First-principles data

Task: estimate the r²SCAN+rVV10//rev-vdW-DF2 result for the reaction Ti(CH3NCH2)(N(CH3)2)Cl2* → Ti(N(CH3)2)Cl2* + CH3NCH2* on Si-terminated C54-TiSi2(111) (remark: this method puts whole depositions too far uphill).
Answer: Δ_rE for separately adsorbed species -0.44 eV

Task: estimate the ωB97X-D3(BJ) result for gaseous AlCl(NMe2)2⁻ (doublet, anion of: chlorobis(dimethylamido)aluminium).
Answer: Al partial atomic charge (Hirshfeld) 0.18 e, Cl partial atomic charge (Hirshfeld) -0.38 e, Hirshfeld partial charge on each N(CH3)2 ligand -0.40 e, Hirshfeld ρ_s(Al) 0.72, Hirshfeld ρ_s(Cl) 0.07 and Hirshfeld spin population summed over the atoms of each NMe2 ligand 0.10